HgCdSeTe (P-4m2), Pmm2 order with 33% unlike pairs
functional: hybrid DFT (HSE06)
calculated Eg: 0.51 eV

rhombohedral intermetallic Ru3Al4 (R-3m, rhombohedral)
functional: DFT (PBEsol)
calculated Eg: 0.00 eV

SrIn5O8 (F-43m)
functional: hybrid DFT (HSE06)
calculated Eg: 0.00 eV

Ca6Mg2CN (P4/mmm), at 1 GPa
functional: optPBE-vdW
calculated Eg: 0.00 eV

MAX-phase Ti2GaN, -0.8% [1-100] uniaxial strain
functional: hybrid DFT (HSE06)
calculated Eg: 0.00 eV

tetragonal intermetallic Nb2CoIrPt8 (P-4m2, tetragonal)
functional: PBEsol+DMFT
calculated Eg: 0.00 eV

L12 Pt3Sn (Pm-3m, cubic)
functional: HISS
calculated Eg: 0.00 eV

cubic intermetallic Rh7Tl (Fm-3m, cubic)
functional: hybrid DFT (HSE06)
calculated Eg: 0.00 eV

Rb2SrCaAsP (Pm), +3% uniaxial strain along [100]
functional: DFT (PBEsol)
calculated Eg: 1.17 eV

orthorhombic hafnium diantimonide (HfSb2) (Pnma, orthorhombic)
functional: LAK
calculated Eg: 0.00 eV

orthorhombic indium gallium oxide (InGaO3) (Cmc2_1, orthorhombic), biaxially strained by +1% in the (010) plane
functional: HSE06+D3
calculated Eg: 3.32 eV
lab value: unstrained InGaO3 (β-Ga2O3 type, C2/m): band gap = 3.3 eV (approximate)

orthorhombic cadmium lead zinc oxide (CdPb2ZnO4) (Imm2, orthorhombic), P = 7.5 GPa
functional: HSEsol
calculated Eg: 1.65 eV